compound  case  functional  remark  segregation energy from a substitutional site in bulk RhAl (negative if bound) (most stable site) [eV]
Ge substituting for Rh at the Σ5 (310)[001] symmetric tilt grain boundary in RhAl with the CsCl structure  one segregated atom for every 0.84 nm² of boundary  DFT-r2SCAN  not checked against measurements  -2.24